Mg3AuGa3 [C2/m] by DFT (r2SCAN) -> mean net atomic charge of Mg from Bader analysis 1.56 e, mean net atomic charge of Au from Bader analysis -1.89 e, mean net atomic charge of Ga from Bader analysis -0.93 e